With r2SCAN meta-GGA, we obtain for an In atom (bonded to 5 O; 2.36 Å from the defect) at an O vacancy holding one H (charge +1; as H on metal; the missing O was bonded to 2 In and 1 Ga; nearest metals Ga at 1.8 Å, In at 2.3 Å, In at 2.4 Å, Ga at 3.3 Å and Zn at 3.4 Å) in a-InGaZnO4 at a low density of 4.75 g/cm³ (remark: such values missed their lab check, which had only other elements; a learned potential made the glass) a ¹¹⁵In quadrupolar coupling constant C_Q of -212 MHz and an EFG tensor asymmetry of 0.45.

Calculations on a 3-layer stack of H-MoTe2 in AbA CaC AcA stacking (sites lettered from the bottom, anions in capitals) with rev-vdW-DF2 with spin-orbit coupling (remark: not checked against measurements) yield a change in average atomic-site electrostatic potential from layer 1 to layer 2 (numbered from the bottom up) of 63.7 mV and a change in average atomic-site electrostatic potential from layer 2 to layer 3 (numbered from the bottom up) of -6.5 mV.

With PBE0-D3(BJ)//ωB97X-D3(BJ), we obtain for the gas-phase ion-pair formation e⁻ + MoBr3 → MoBr2⁺ + Br⁻ + e⁻ (remark: not checked against measurements) a reaction threshold energy from thermochemistry at 0 K of 8.49 eV.

With LAK on r²SCAN geometries, we obtain for an O atom (bonded to 4 Zn; 3.73 Å from the defect) at an O vacancy (charge 0; the missing O was bonded to 1 In and 3 Zn; nearest metals In at 1.3 Å, Zn at 1.7 Å, Zn at 2.4 Å, Zn at 2.6 Å and Zn at 3.5 Å) in amorphous indium zinc oxide with an atomic In:Zn ratio of 1:2 (remark: such values missed their lab check; a learned potential made the glass) an electric quadrupole coupling constant C_Q of the O-17 nucleus of 3.10 MHz.

With HSE06 on r²SCAN+rVV10 geometries, we obtain for a free-standing (101) slab of tetragonal (P42/nmc) HfO2 with 2 cation layers (indexed on a 3.6 × 3.6 × 5.2 Å cell, with 4 H2O taken up on each face per 45 Å² cell) (remark: not checked against measurements; it may have no barrier to the lower form; sensitive to the arrangement of H; only metastable; the k-mesh can miss a band edge) a bulk-referenced electron affinity (average of the two surfaces) of 0.35 eV.

With PBE0-D3(BJ)/SMD//B3LYP-D4, we obtain for Si–F hydrolysis of Si(OH)3-F (aqueous, NH3-assisted) (3 further explicit waters, etchant at 1 mol/L, associative path) (remark: this method missed its lab check) a ΔG‡ at 25 °C (maximum rise in G from the reactants or any prior minimum) of 38.3 kJ/mol and a log10 of the pseudo-first-order Eyring rate constant per bond in s⁻¹ at 25 °C and 1 mol/L etchant of 6.1.

With PBEsol on r²SCAN+rVV10 geometries, we obtain for TiO2:Al (rutile, 2 Al_Ti + 1 V_O in 16 f.u.) (lowest arrangement found, (101) film strained 50% of the way to the lattice of SnO2, space group P1, the ideal rutile cell's axes) (remark: not checked against measurements; the rutile cell can't hold a distortion that may lower it; for one orientation of the dopants) an average a-axis dynamical effective charge of aluminum of 3.90 e, a mean aluminum dynamical effective charge along the b axis of 3.91 e, a ⟨Z*_cc⟩ of Al of 3.52 e, an average a-axis dynamical effective charge of titanium of 5.24 e, a mean titanium dynamical effective charge along the b axis of 5.26 e and a ⟨Z*_cc⟩ of Ti of 6.94 e.

With PBEsol on r²SCAN+rVV10 geometries, we obtain for the 180° domain wall on the (10-10) plane in wurtzite Al0.500Sc0.500N (the zigzag inversion boundary IDB*, one random arrangement of 216 sites) (remark: not checked against measurements) a domain wall formation energy per unit area of 122 mJ/m² and an average Peierls-type barrier for one-step motion of a flat domain wall of 121 mJ/m².

Calculations on one Bi atom on free-standing monolayer 1H-MoS2 with O in place of one S of the upper face (where it lands from below) with r²SCAN+rVV10 yield a Bi Bader charge of 0.15 e, a Hirshfeld magnetic moment of Bi of 2.58 Bohr magnetons, a net spin moment of 3 Bohr magnetons and a minimum Bi–S distance of 3.46 Å.

Calculations on gaseous MoOI2 (name: diiodooxomolybdenum) with ωB97M-V//ωB97X-D3(BJ) (remark: not checked against measurements; probably a little low, as the bonds to iodine come out too short) yield an EA_v of 2.35 eV and a vertical detachment energy of the anion of 2.50 eV.

Calculations on MoCl5 adsorbed on Mo(110) precovered with 23.2 B per nm² (1.12 nm² cell) with rev-vdW-DF2 (remark: this method missed its lab check on clean surfaces) yield an E_ad (negative = bound) of -1.31 eV.

With LAK on r²SCAN geometries, we obtain for an O atom (bonded to 2 In and 1 Ga at 1.82 to 2.13 Å) in amorphous In-Ga-Zn oxide (In:Ga:Zn = 3:1:1) (defect-free, quenched sample 4) (remark: such values missed their lab check; a learned potential made the glass) an electric quadrupole coupling constant C_Q of the O-17 nucleus of 4.87 MHz.